Calculated properties

crystal & space group & case & functional & remark & result \\
\hline
Ta3NbCo12 & P-6m2 & - & DFT (PBEsol) & - & density of states N(E) averaged over approximately E$_{F}$ ± 0.4 eV 1.093 states/eV per atom \\
epsilon-InSe & - & ruthenium replacing selenium (site 1 of 2), 1/16 substitution & hybrid DFT (HSE06) & doubtful: it includes the strain energy of another functional's geometry & substitutional energy 4.27 eV \\
Ca$_{4}$La & #166 & (11$\bar{2}$0)-oriented surface, thickness t = 5.7 Å & DFT (r2SCAN) & - & density of states N(E) averaged over approximately E$_{F}$ ± 0.2 eV 1.385 states/eV per atom \\
RhPdBi$_{4}$ & #123 & (101)-oriented surface, thickness t = 7.7 Å & DFT (r2SCAN) & - & average nearest-neighbor distance 2.862 Å; slab thickness d between the centres of the outermost atoms 5.761 Å; minimum distance between any two atoms 2.843 Å \\
In4P3Sb & R3m & (11-20) surface, 8.5 Å film & DFT (PBEsol) & - & EA 3.95 eV \\
MnIr$_{5}$ & - & (010)-oriented slab, approx. thickness 11 Å, Co instead of the outermost Ir & DFT (PBEsol) & - & workfunction 4.43 eV \\
Y$_{2}$BiO$_{2}$ & #139 & germanium replacing bismuth, 1/5 substitution & DFT-LDA & - & density of states N(E) averaged over approximately E$_{F}$ ± 0.4 eV 0.168 states/eV per atom \\
Y$_{2}$Au$_{4}$ZnGa$_{3}$ & #115 & neutral gold monovacancy (site 3 of 3), 30-atom supercell, elemental reference states & hybrid DFT (HSE06) & doubtful: it includes the strain energy of another functional's geometry & E$_{form}$ 1.28 eV \\